Computed values

monoclinic Zr2CoGe2 (C2/m) by r2SCAN => a 9.879 Å, unit-cell parameter b 3.959 Å, c-axis lattice parameter 9.659 Å, density 7.656 g/cm³, ⟨d_NN⟩ 2.501 Å, β angle of the conventional unit cell 117.4 degrees
orthorhombic Ta2ReMn (Pmma) by HSE06 => transverse elastic wave velocity in the polycrystal 3.109 km/s, Debye temperature from elastic constants 415.0 K
tetragonal LaRuSn3 (I4mm), (100) slab, 9.5 Å thick film by HSE06 => work function φ 4.2 eV
orthorhombic Au3In4Sb2 (Immm), (010) slab, 9.4 Å thick film by PBEsol => work function φ 4.5 eV
FeCo4Ni2 (R3m) by LDA (remark: doubtful: it includes the strain energy of another functional's geometry) => formation energy per atom 0.0 eV/atom
monoclinic Zr2CoNi (P2_1/m), (010) slab, 6.0 Å thick film by HSE06 => mean density of states in a window of roughly ±0.2 eV centred on E_F 0.529 states/eV per atom
orthorhombic Sc8MnFeCu6 (Fmmm) by r2SCAN => mean density of states in a window of roughly ±0.4 eV centred on E_F 0.799 states/eV per atom, spin polarization near the Fermi level -16.63 %, largest atomic spin magnetic moment 3.805 μ_B, mixing energy relative to Sc4FeCu3 and Sc4MnCu3 in the Pmmm structure -11.19 meV per atom
orthorhombic CsPb2Cl5 (Immm), neutral Cs-site vacancy, relative to the pure elements, supercell of 32 atoms by PBEsol+D3 (remark: doubtful: it includes the strain energy of another functional's geometry) => defect formation enthalpy ΔH_f 5.8 eV